Relaxed structures from a DFT study of Ti(CH3CH(CH3)O)4 adsorbed on Si-terminated C54-TiSi2(111) precovered with 7.7 Cl per nm²

They can include metastable forms and reference structures, such as a clean host or a free molecule. Learned potentials proposed many of the starting structures, and made any amorphous part.

A slab (Cl14Si64Ti32), relaxed in rev-vdW-DF2 with the first 40 atoms held:
110
Lattice="13.9682 0 0 -5.9337 13.0041 0 0 0 22.5" pbc="T T F"
Si 10.981 0.555 6
Si 1.509 2.181 6
Si 6.006 3.806 6
Si 10.502 5.432 6
Si 1.03 7.057 6
Si 5.526 8.683 6
Si -3.946 10.308 6
Si 0.551 11.934 6
Si 8.08 1.548 6.934
Si -1.392 3.174 6.934
Si 3.104 4.799 6.934
Si 7.601 6.425 6.934
Si -1.871 8.05 6.934
Si 2.625 9.676 6.934
Si 7.122 11.301 6.934
Si -2.35 12.927 6.934
Ti 13.449 0.798 7.256
Ti 3.977 2.423 7.256
Ti 8.473 4.049 7.256
Ti -0.999 5.674 7.256
Ti 3.498 7.3 7.256
Ti 7.994 8.925 7.256
Ti -1.478 10.551 7.256
Ti 3.019 12.176 7.256
Ti 6.051 0.165 8.19
Ti 10.548 1.791 8.19
Ti 1.076 3.416 8.19
Ti 5.572 5.042 8.19
Ti 10.068 6.667 8.19
Ti 0.597 8.293 8.19
Ti 5.093 9.918 8.19
Ti -4.379 11.544 8.19
Si 1.948 1.04 8.512
Si 6.445 2.666 8.512
Si 10.941 4.291 8.512
Si 1.469 5.917 8.512
Si 5.965 7.542 8.512
Si -3.506 9.168 8.512
Si 0.99 10.793 8.512
Si 5.486 12.419 8.512
Si 3.503 3.706 9.442
Si 8.032 5.322 9.426
Si 7.521 10.208 9.442
Si -1.919 11.825 9.426
Si 8.441 0.464 9.461
Si -0.924 2.056 9.472
Si -1.51 6.966 9.461
Si 3.093 8.558 9.472
Si 4.335 1.296 9.712
Si 8.845 2.919 9.705
Si -0.667 4.563 9.733
Si 3.869 6.157 9.727
Si 8.352 7.798 9.712
Si -1.106 9.421 9.705
Si 3.35 11.065 9.733
Si 7.886 12.659 9.727
Si 10.883 0.686 10.478
Si 0.932 7.188 10.478
Si 5.888 3.86 10.568
Si 10.415 5.523 10.623
Si -4.063 10.362 10.568
Si 0.464 12.025 10.623
Si 1.488 2.292 10.656
Si 5.505 8.794 10.656
Ti 6.314 6.371 11.008
Ti -3.637 12.873 11.009
Ti 11.356 3.156 11.087
Ti 1.84 4.825 11.077
Ti 1.406 9.658 11.087
Ti 5.857 11.328 11.077
Ti 6.824 1.485 11.295
Ti -3.127 7.988 11.295
Ti 8.264 4.115 11.827
Ti -1.687 10.617 11.827
Ti 3.858 2.472 11.945
Ti 7.876 8.974 11.945
Ti 13.455 0.834 11.977
Ti -1.14 5.703 12.037
Ti 3.505 7.336 11.977
Ti 2.877 12.205 12.037
Si 4.657 0.056 12.119
Si 8.674 6.558 12.119
Si 9.346 1.896 12.198
Si -0.21 3.334 12.237
Si 4.381 4.964 12.202
Si -0.605 8.398 12.198
Si 3.807 9.836 12.237
Si 8.398 11.466 12.202
Si 11.066 0.422 12.842
Si 1.115 6.924 12.842
Si 6.101 3.478 13.143
Si -3.849 9.981 13.143
Si 10.328 4.349 13.223
Si 0.376 10.851 13.223
Si 1.649 1.048 13.312
Si 5.666 7.55 13.312
Cl 7.232 0.202 13.618
Cl -2.719 6.706 13.616
Cl 2.668 2.889 14.039
Cl 6.686 9.391 14.039
Cl -0.294 4.41 14.212
Cl 3.723 10.912 14.212
Cl 12.44 0.663 14.508
Cl 2.489 7.165 14.507
Cl 6.021 6.5 15.089
Cl -3.93 13.002 15.09
Cl 6.075 2.998 15.197
Cl 10.485 3.849 15.238
Cl -3.875 9.501 15.197
Cl 0.535 10.348 15.238

A slab (Cl14Si64Ti32), relaxed in rev-vdW-DF2 with the first 40 atoms held:
110
Lattice="13.9682 0 0 -5.9337 13.0041 0 0 0 22.5" pbc="T T F"
Si 10.981 0.555 6
Si 1.509 2.181 6
Si 6.006 3.806 6
Si 10.502 5.432 6
Si 1.03 7.057 6
Si 5.526 8.683 6
Si -3.946 10.308 6
Si 0.551 11.934 6
Si 8.08 1.548 6.934
Si -1.392 3.174 6.934
Si 3.104 4.799 6.934
Si 7.601 6.425 6.934
Si -1.871 8.05 6.934
Si 2.625 9.676 6.934
Si 7.122 11.301 6.934
Si -2.35 12.927 6.934
Ti 13.449 0.798 7.256
Ti 3.977 2.423 7.256
Ti 8.473 4.049 7.256
Ti -0.999 5.674 7.256
Ti 3.498 7.3 7.256
Ti 7.994 8.925 7.256
Ti -1.478 10.551 7.256
Ti 3.019 12.176 7.256
Ti 6.051 0.165 8.19
Ti 10.548 1.791 8.19
Ti 1.076 3.416 8.19
Ti 5.572 5.042 8.19
Ti 10.068 6.667 8.19
Ti 0.597 8.293 8.19
Ti 5.093 9.918 8.19
Ti -4.379 11.544 8.19
Si 1.948 1.04 8.512
Si 6.445 2.666 8.512
Si 10.941 4.291 8.512
Si 1.469 5.917 8.512
Si 5.965 7.542 8.512
Si -3.506 9.168 8.512
Si 0.99 10.793 8.512
Si 5.486 12.419 8.512
Si 8.446 0.466 9.448
Si 3.488 3.696 9.439
Si 8.034 5.33 9.44
Si 7.518 10.205 9.437
Si -1.922 11.822 9.422
Si -0.927 2.061 9.468
Si -1.508 6.966 9.454
Si 3.089 8.559 9.466
Si 4.328 1.289 9.71
Si 8.838 2.927 9.724
Si -0.668 4.559 9.727
Si 3.862 6.155 9.712
Si 8.351 7.803 9.714
Si -1.109 9.424 9.7
Si 3.352 11.071 9.738
Si 7.885 12.659 9.726
Si 10.928 0.694 10.484
Si 5.948 3.877 10.546
Si 0.909 7.177 10.47
Si 10.417 5.538 10.615
Si 5.496 8.79 10.644
Si -4.075 10.366 10.564
Si 0.468 11.994 10.639
Si 1.477 2.287 10.674
Ti 6.308 6.38 11.037
Ti -3.637 12.875 11
Ti 11.345 3.172 11.083
Ti 1.829 4.819 11.06
Ti 1.407 9.634 11.093
Ti 5.857 11.318 11.072
Ti 6.815 1.462 11.244
Ti -3.141 8 11.254
Ti -1.726 10.616 11.819
Ti 7.862 8.978 11.944
Ti 13.441 0.827 11.985
Ti 3.846 2.448 11.953
Ti 8.36 4.099 11.953
Ti -1.099 5.731 12.008
Ti 3.489 7.353 11.951
Si 4.668 0.036 12.119
Si 9.371 1.806 12.135
Si 4.312 4.985 12.139
Si 8.685 6.584 12.109
Ti 2.856 12.189 12.055
Si -0.216 3.329 12.224
Si -0.637 8.423 12.194
Si 3.811 9.835 12.242
Si 8.404 11.466 12.199
Si 11.069 0.3 12.842
Si 1.115 7.013 12.832
Si 6.022 3.422 12.904
Si -3.857 9.971 13.148
Si 10.523 4.469 13.211
Si 0.315 10.741 13.232
Si 1.637 0.998 13.329
Si 5.635 7.59 13.296
Cl 7.231 0.255 13.622
Cl -2.679 6.67 13.66
Cl 6.652 9.436 14.022
Cl 2.715 2.787 14.107
Cl -0.132 4.451 14.165
Cl 3.654 10.886 14.235
Cl 12.422 0.612 14.509
Cl 7.468 3.779 14.457
Cl 2.472 7.18 14.508
Cl 5.861 6.605 15.135
Cl -3.988 12.92 15.1
Cl 10.734 3.821 15.186
Cl -3.916 9.423 15.19
Cl 0.474 10.327 15.266

A slab (Cl14Si64Ti32), relaxed in rev-vdW-DF2 with the first 40 atoms held:
110
Lattice="13.9682 0 0 -5.9337 13.0041 0 0 0 22.5" pbc="T T F"
Si 10.981 0.555 6
Si 1.509 2.181 6
Si 6.006 3.806 6
Si 10.502 5.432 6
Si 1.03 7.057 6
Si 5.526 8.683 6
Si -3.946 10.308 6
Si 0.551 11.934 6
Si 8.08 1.548 6.934
Si -1.392 3.174 6.934
Si 3.104 4.799 6.934
Si 7.601 6.425 6.934
Si -1.871 8.05 6.934
Si 2.625 9.676 6.934
Si 7.122 11.301 6.934
Si -2.35 12.927 6.934
Ti 13.449 0.798 7.256
Ti 3.977 2.423 7.256
Ti 8.473 4.049 7.256
Ti -0.999 5.674 7.256
Ti 3.498 7.3 7.256
Ti 7.994 8.925 7.256
Ti -1.478 10.551 7.256
Ti 3.019 12.176 7.256
Ti 6.051 0.165 8.19
Ti 10.548 1.791 8.19
Ti 1.076 3.416 8.19
Ti 5.572 5.042 8.19
Ti 10.068 6.667 8.19
Ti 0.597 8.293 8.19
Ti 5.093 9.918 8.19
Ti -4.379 11.544 8.19
Si 1.948 1.04 8.512
Si 6.445 2.666 8.512
Si 10.941 4.291 8.512
Si 1.469 5.917 8.512
Si 5.965 7.542 8.512
Si -3.506 9.168 8.512
Si 0.99 10.793 8.512
Si 5.486 12.419 8.512
Si 8.445 0.469 9.448
Si 3.489 3.697 9.44
Si 8.037 5.33 9.44
Si -1.502 6.958 9.437
Si 7.516 10.2 9.434
Si -1.922 11.821 9.419
Si -0.929 2.062 9.467
Si 3.085 8.559 9.47
Si 4.328 1.289 9.708
Si 8.841 2.933 9.725
Si -0.665 4.56 9.738
Si 3.866 6.155 9.715
Si 8.351 7.793 9.716
Si -1.118 9.421 9.693
Si 3.35 11.069 9.74
Si 7.881 12.657 9.723
Si 10.932 0.69 10.485
Si 5.949 3.878 10.544
Si 0.901 7.169 10.472
Si 10.444 5.544 10.645
Si 5.494 8.782 10.646
Si -4.085 10.382 10.552
Si 0.471 11.988 10.643
Si 1.479 2.287 10.678
Ti -3.638 12.876 10.995
Ti 11.343 3.166 11.089
Ti 1.83 4.818 11.065
Ti 6.329 6.378 11.05
Ti -3.164 8.034 11.138
Ti 1.391 9.621 11.098
Ti 5.854 11.311 11.069
Ti 6.813 1.461 11.245
Ti -1.74 10.618 11.815
Ti 7.866 8.97 11.935
Ti 13.443 0.818 11.989
Ti 3.851 2.451 11.952
Ti 8.377 4.101 11.964
Ti -1.099 5.733 12.031
Ti 3.478 7.352 11.951
Si 4.668 0.037 12.112
Si 9.368 1.796 12.127
Si 4.314 4.989 12.146
Si 8.735 6.591 12.132
Ti 2.856 12.188 12.058
Si -0.217 3.32 12.227
Si -0.694 8.399 12.186
Si 3.801 9.831 12.239
Si 8.406 11.459 12.19
Si 11.069 0.292 12.842
Si 1.1 7.038 12.832
Si 6.032 3.436 12.902
Si -3.853 9.945 13.13
Si 0.289 10.708 13.238
Si 1.645 0.982 13.33
Si 10.545 4.446 13.256
Si 5.629 7.596 13.294
Cl 7.227 0.255 13.618
Cl -2.619 6.483 13.869
Cl 6.643 9.444 14.013
Cl 2.75 2.748 14.122
Cl -0.07 4.41 14.161
Cl 3.636 10.881 14.232
Cl 12.446 0.549 14.502
Cl 7.477 3.782 14.462
Cl 2.462 7.188 14.507
Cl 5.853 6.614 15.136
Cl -3.982 12.882 15.089
Cl 10.758 3.584 15.153
Cl -3.902 9.372 15.165
Cl 0.46 10.316 15.274

A slab (C12Cl14H28O4Si64Ti33), relaxed in rev-vdW-DF2 with the first 40 atoms held:
155
Lattice="13.9682 0 0 -5.9337 13.0041 0 0 0 30" pbc="T T F"
Si 10.981 0.555 6
Si 1.509 2.181 6
Si 6.006 3.806 6
Si 10.502 5.432 6
Si 1.03 7.057 6
Si 5.526 8.683 6
Si -3.946 10.308 6
Si 0.551 11.934 6
Si 8.08 1.548 6.934
Si -1.392 3.174 6.934
Si 3.104 4.799 6.934
Si 7.601 6.425 6.934
Si -1.871 8.05 6.934
Si 2.625 9.676 6.934
Si 7.122 11.301 6.934
Si -2.35 12.927 6.934
Ti 13.449 0.798 7.256
Ti 3.977 2.423 7.256
Ti 8.473 4.049 7.256
Ti -0.999 5.674 7.256
Ti 3.498 7.3 7.256
Ti 7.994 8.925 7.256
Ti -1.478 10.551 7.256
Ti 3.019 12.176 7.256
Ti 6.051 0.165 8.19
Ti 10.548 1.791 8.19
Ti 1.076 3.416 8.19
Ti 5.572 5.042 8.19
Ti 10.068 6.667 8.19
Ti 0.597 8.293 8.19
Ti 5.093 9.918 8.19
Ti -4.379 11.544 8.19
Si 1.948 1.04 8.512
Si 6.445 2.666 8.512
Si 10.941 4.291 8.512
Si 1.469 5.917 8.512
Si 5.965 7.542 8.512
Si -3.506 9.168 8.512
Si 0.99 10.793 8.512
Si 5.486 12.419 8.512
Si 8.468 0.439 9.439
Si -0.944 2.081 9.411
Si 8.027 5.302 9.447
Si -1.45 6.956 9.424
Si 3.028 8.583 9.435
Si 7.568 10.204 9.443
Si -1.912 11.833 9.45
Si 3.495 3.733 9.479
Si 4.331 1.328 9.746
Si 8.848 2.909 9.731
Si -0.646 4.543 9.701
Si 3.889 6.204 9.727
Si 8.341 7.824 9.696
Si -1.151 9.444 9.691
Si 3.372 11.054 9.683
Si 7.871 12.667 9.676
Si 10.828 0.647 10.535
Si 0.979 7.107 10.54
Si 1.462 2.267 10.625
Si 5.973 3.899 10.568
Si 0.507 12.027 10.571
Si 10.547 5.483 10.718
Si -3.99 10.412 10.679
Si 5.562 8.767 10.779
Ti -3.162 7.997 10.999
Ti 5.816 11.298 10.996
Ti 11.289 3.089 11.066
Ti 6.358 6.39 11.145
Ti 1.328 9.596 11.139
Ti -3.551 12.907 11.096
Ti 6.848 1.534 11.162
Ti 1.881 4.783 11.341
Ti 13.198 0.902 11.771
Ti -1.059 5.725 11.919
Si 8.739 6.523 11.869
Ti 3.349 7.35 11.934
Ti 8.019 9.083 11.918
Ti 2.905 12.217 11.882
Ti 8.385 3.993 11.989
Si 3.789 9.912 11.975
Ti -1.553 10.568 11.984
Ti 3.838 2.425 12.058
Si -0.251 3.318 12.079
Si -0.729 8.186 12.096
Si 9.383 1.634 12.239
Si 4.442 4.997 12.151
Si 8.175 11.635 12.191
Si 4.884 0.036 12.343
Si 5.18 12.984 13.029
Si 6.116 3.541 13.147
Si 1.087 6.948 13.092
Si 0.738 11.441 13.135
Si -3.731 11.173 13.241
Si 1.161 0.648 13.284
Cl 9.694 7.853 13.414
Cl 2.225 3.52 13.513
Si 11.172 3.702 13.509
Si 6.179 7.257 13.549
Cl 6.761 9.35 14.062
Cl 4.192 1.106 14.207
Cl -1.995 5.728 14.164
Cl -1.413 9.177 14.244
Cl 4.108 7.686 14.296
Cl 9.172 4.229 14.359
O 0.904 7.071 14.929
O 0.911 10.8 14.909
H 0.595 5.031 15.025
Cl 5.79 12.402 14.993
H 3.002 12.618 14.987
H 6.682 0.602 15.212
Cl 11.921 2.748 15.222
Cl 6.09 3.377 15.284
H 3.07 5.405 15.262
Cl -3.96 10.858 15.34
Cl 1.078 1.004 15.355
Cl 6.961 6.514 15.353
C 0.973 5.794 15.724
Ti 0.741 8.947 15.685
H 3.411 11.041 15.716
C 2.84 11.967 15.859
C 1.369 11.7 16.02
C 2.399 5.473 16.124
H -0.524 12.757 16.133
C 0.551 12.963 16.079
H 2.403 4.49 16.62
H -0.961 6.188 16.632
O 2.275 8.898 16.608
H 3.238 12.495 16.739
H 2.797 6.219 16.824
C 0.048 5.868 16.92
H -2.465 8.968 16.947
H 1.177 11.114 16.932
H 6.775 0.526 16.977
H 4.757 7.924 17.029
O -0.423 8.955 17.01
H 4.762 9.695 17.23
H -1.684 11.305 17.155
H -0.028 4.86 17.355
H 0.439 6.549 17.69
C 4.433 8.745 17.68
C -1.671 9.204 17.679
C 2.923 8.74 17.877
C -1.749 10.676 18.051
H 2.61 7.752 18.268
H -2.714 10.885 18.535
H -1.76 7.231 18.601
H 2.814 10.805 18.556
H 4.933 8.631 18.653
H -0.941 10.944 18.75
C -1.785 8.288 18.89
H 1.363 9.822 18.942
C 2.459 9.809 18.86
H -2.74 8.481 19.4
H -0.968 8.483 19.601
H 2.874 9.592 19.855

A slab (C12Cl14H28O4Si64Ti33), relaxed in rev-vdW-DF2 with the first 40 atoms held:
155
Lattice="13.9682 0 0 -5.9337 13.0041 0 0 0 30" pbc="T T F"
Si 10.981 0.555 6
Si 1.509 2.181 6
Si 6.006 3.806 6
Si 10.502 5.432 6
Si 1.03 7.057 6
Si 5.526 8.683 6
Si -3.946 10.308 6
Si 0.551 11.934 6
Si 8.08 1.548 6.934
Si -1.392 3.174 6.934
Si 3.104 4.799 6.934
Si 7.601 6.425 6.934
Si -1.871 8.05 6.934
Si 2.625 9.676 6.934
Si 7.122 11.301 6.934
Si -2.35 12.927 6.934
Ti 13.449 0.798 7.256
Ti 3.977 2.423 7.256
Ti 8.473 4.049 7.256
Ti -0.999 5.674 7.256
Ti 3.498 7.3 7.256
Ti 7.994 8.925 7.256
Ti -1.478 10.551 7.256
Ti 3.019 12.176 7.256
Ti 6.051 0.165 8.19
Ti 10.548 1.791 8.19
Ti 1.076 3.416 8.19
Ti 5.572 5.042 8.19
Ti 10.068 6.667 8.19
Ti 0.597 8.293 8.19
Ti 5.093 9.918 8.19
Ti -4.379 11.544 8.19
Si 1.948 1.04 8.512
Si 6.445 2.666 8.512
Si 10.941 4.291 8.512
Si 1.469 5.917 8.512
Si 5.965 7.542 8.512
Si -3.506 9.168 8.512
Si 0.99 10.793 8.512
Si 5.486 12.419 8.512
Si 13.009 2.086 9.448
Si 3.539 3.708 9.424
Si 7.969 5.367 9.45
Si 7.544 10.194 9.421
Si -1.927 11.835 9.441
Si 8.477 0.45 9.491
Si -1.459 6.938 9.494
Si 3.051 8.593 9.473
Si 4.325 1.301 9.703
Si 8.798 2.989 9.669
Si -0.627 4.541 9.705
Si 3.866 6.179 9.697
Si -1.13 9.456 9.742
Si 3.392 11.047 9.73
Si 7.894 12.691 9.723
Si 8.36 7.792 9.757
Si 10.35 5.5 10.433
Si 10.985 0.657 10.538
Si 1.517 2.251 10.647
Si 5.915 3.915 10.567
Si 0.956 7.169 10.574
Si -4.036 10.383 10.563
Si 0.491 12.011 10.607
Si 5.502 8.769 10.657
Ti 1.875 4.817 11.005
Ti 5.918 11.314 11
Ti 11.345 3.153 11.137
Ti -3.648 12.836 11.089
Ti 6.733 1.517 11.234
Ti 6.394 6.369 11.228
Ti -3.274 7.955 11.184
Ti 1.424 9.652 11.294
Si 9.288 1.76 11.882
Ti 3.857 2.52 11.905
Ti 3.392 7.434 11.866
Ti 7.862 9.019 11.906
Ti 2.895 12.253 11.921
Si 4.646 0.055 12.043
Ti 13.295 0.835 11.982
Ti 8.398 4.088 12.015
Ti -0.962 5.682 11.953
Ti -1.607 10.55 12.029
Si -0.055 3.371 12.061
Si 4.265 5.025 12.177
Si -0.818 8.156 12.181
Si 3.99 9.971 12.161
Si 8.292 11.504 12.227
Si 10.589 5.393 12.723
Si 8.583 6.656 12.825
Si 6.013 3.625 13.104
Si -3.939 10.072 13.101
Si 5.089 12.667 13.107
Si 1.191 6.149 13.195
Si 0.577 11.265 13.287
Si 1.412 0.822 13.391
Si 5.428 7.663 13.37
Cl 11.691 2.037 13.466
Cl 7.271 0.407 13.562
Cl 1.868 8.326 13.567
Cl 2.579 2.673 14.012
Cl 6.684 9.344 14.095
Cl -1.244 8.973 14.213
Cl 8.889 3.205 14.259
Cl -1.96 5.506 14.418
H 4.188 0.446 14.604
O 5.495 12.437 14.788
O 1.468 0.133 15.019
Cl 8.558 6.656 14.968
H 3.437 12.343 14.967
Cl 5.761 3.281 15.198
Cl 1.505 5.64 15.222
Cl -4.088 9.871 15.233
Cl 5.086 6.846 15.283
H 4.17 10.072 15.329
H -2.083 11.831 15.305
Cl 0.964 10.961 15.376
Ti 7.465 12.858 15.409
C -2.052 12.91 15.51
H -0.4 3.309 15.638
C 4.281 12.208 15.663
C 2.554 0.398 16.033
H 2.574 1.49 16.139
O 13.207 1.386 16.241
H 11.161 3.164 16.243
C 4.292 10.784 16.159
H 4.655 0.097 16.27
H 10.085 1.27 16.275
C -0.686 2.79 16.571
O 7.513 11.518 16.573
C 10.131 0.271 16.728
H 5.228 10.562 16.676
H 7.842 8.876 16.786
H 3.454 10.635 16.854
C 11.918 3.281 17.029
H 9.201 0.116 17.296
H 1.376 2.7 17.275
H -1.981 4.352 17.267
H -3.645 11.685 17.31
H 10.977 0.228 17.427
C -3.716 12.777 17.366
H 6.24 9.148 17.515
C 0.384 3.005 17.631
C 7.317 9.317 17.641
H 1.228 0.075 17.731
C 7.672 10.79 17.806
H 11.595 2.741 17.932
H 0.433 4.074 17.88
H 8.747 10.843 18.039
H 2.963 0.13 18.092
H 0.139 2.445 18.546
H 7.635 8.783 18.55
H 5.813 11.402 18.759
C 6.897 11.482 18.921
H 7.165 12.547 18.988
H 7.134 11.006 19.883

A slab (C12Cl14H28O4Si64Ti33), relaxed in rev-vdW-DF2 with the first 40 atoms held:
155
Lattice="13.9682 0 0 -5.9337 13.0041 0 0 0 30" pbc="T T F"
Si 10.981 0.555 6
Si 1.509 2.181 6
Si 6.006 3.806 6
Si 10.502 5.432 6
Si 1.03 7.057 6
Si 5.526 8.683 6
Si -3.946 10.308 6
Si 0.551 11.934 6
Si 8.08 1.548 6.934
Si -1.392 3.174 6.934
Si 3.104 4.799 6.934
Si 7.601 6.425 6.934
Si -1.871 8.05 6.934
Si 2.625 9.676 6.934
Si 7.122 11.301 6.934
Si -2.35 12.927 6.934
Ti 13.449 0.798 7.256
Ti 3.977 2.423 7.256
Ti 8.473 4.049 7.256
Ti -0.999 5.674 7.256
Ti 3.498 7.3 7.256
Ti 7.994 8.925 7.256
Ti -1.478 10.551 7.256
Ti 3.019 12.176 7.256
Ti 6.051 0.165 8.19
Ti 10.548 1.791 8.19
Ti 1.076 3.416 8.19
Ti 5.572 5.042 8.19
Ti 10.068 6.667 8.19
Ti 0.597 8.293 8.19
Ti 5.093 9.918 8.19
Ti -4.379 11.544 8.19
Si 1.948 1.04 8.512
Si 6.445 2.666 8.512
Si 10.941 4.291 8.512
Si 1.469 5.917 8.512
Si 5.965 7.542 8.512
Si -3.506 9.168 8.512
Si 0.99 10.793 8.512
Si 5.486 12.419 8.512
Si 8.49 0.462 9.447
Si 12.995 2.092 9.438
Si 8.051 5.328 9.433
Si 3.067 8.572 9.425
Si -1.946 11.783 9.409
Si 3.515 3.742 9.452
Si -1.465 6.949 9.478
Si 7.507 10.205 9.466
Si 4.316 1.337 9.641
Si 8.812 2.939 9.732
Si -0.622 4.561 9.735
Si 3.881 6.202 9.709
Si 8.344 7.803 9.709
Si -1.074 9.407 9.741
Si 3.37 11.031 9.716
Si 7.829 12.693 9.721
Si 10.891 0.629 10.518
Si 1.456 2.297 10.601
Si 5.947 3.917 10.554
Si 10.451 5.537 10.613
Si 1.004 7.116 10.608
Si 5.454 8.784 10.619
Si -4.005 10.345 10.554
Si 0.601 12.009 10.724
Ti 6.779 1.525 11.044
Ti 1.374 9.627 11.042
Ti -3.671 12.881 11
Ti 6.359 6.405 11.061
Ti 5.831 11.289 11.126
Ti 11.299 3.109 11.168
Ti 1.869 4.737 11.22
Ti -3.069 8.021 11.28
Si 4.642 0.025 11.758
Ti 3.958 2.542 11.851
Ti 3.354 7.375 11.925
Ti 7.815 8.965 11.949
Ti -1.669 10.522 11.945
Ti 2.991 12.236 11.913
Ti 13.428 0.813 12.035
Ti 8.39 4.115 11.999
Ti -1.038 5.726 11.968
Si -0.262 3.317 12.135
Si 4.337 5.142 12.112
Si 8.73 6.608 12.122
Si 3.787 9.843 12.112
Si -0.457 8.234 12.184
Si 8.457 11.44 12.248
Si 9.161 1.717 12.253
Si 11.047 0.458 13.05
Si 6.109 4.084 13.098
Si -3.903 9.848 13.124
Si 1.778 1.244 13.164
Si 10.624 4.588 13.248
Si 1.331 6.659 13.251
Si 5.447 7.553 13.285
Cl 5.523 1.178 13.428
Si 0.941 10.353 13.423
Cl 2.452 3.438 13.563
Cl -2.594 6.753 13.614
Cl 6.377 9.606 13.864
Cl 8.486 2.636 14.214
Cl -1.061 11.131 14.219
Cl 2.044 12.108 14.239
Cl 7.741 12.415 14.231
O 5.736 6.915 14.894
H 7.644 7.731 14.922
H 0.167 3.969 15.021
H 7.947 5.259 15.003
O 1.746 6.253 14.978
Cl 2.507 0.685 15.075
Cl 10.92 0.556 15.194
Cl 5.59 3.693 15.16
Cl 11.143 4.112 15.248
Cl 1.021 9.189 15.188
Cl -4.028 9.461 15.237
H -0.263 6.34 15.457
Ti 3.719 6.768 15.521
C 7.045 7.138 15.627
H 4.001 10.804 15.714
C 0.635 5.893 15.919
C 7.792 5.857 15.909
C 0.496 4.387 15.983
H 1.447 3.921 16.27
H 8.788 6.147 16.282
O 3.638 8.324 16.321
H -0.266 4.12 16.729
H 7.303 5.234 16.669
H 6.3 8.893 16.65
O 3.929 5.603 16.836
C 4.176 10.633 16.783
H 3.508 2.987 16.899
C 6.796 7.944 16.877
H 5.259 10.562 16.954
H 1.004 7.598 17.23
H 2.352 9.608 17.215
C 0.841 6.514 17.289
H 7.765 8.168 17.347
C 3.433 9.397 17.26
H 3.806 11.515 17.326
H 5.422 4.463 17.61
H 6.186 7.373 17.592
H 1.683 6.049 17.816
C 3.547 3.451 17.892
C 4.383 4.724 17.875
H -0.071 6.346 17.881
H 2.523 3.657 18.238
H 4.003 2.731 18.587
C 3.784 8.976 18.677
H 4.858 8.779 18.787
H 3.22 8.084 18.977
C 4.374 5.436 19.221
H 4.998 6.338 19.205
H 3.517 9.796 19.361
H 3.352 5.717 19.512
H 4.773 4.757 19.988
